Simulation summary

ringwoodite (Mg2SiO4) | revTPSS | E_f -2.8 eV/atom [experiment: formation enthalpy = -512 kcal/mol (spinel, 298 K)]
Sc6GeTe2S3 (C2) | PET-OMat-S (machine-learned potential) | E_f -1.4 eV/atom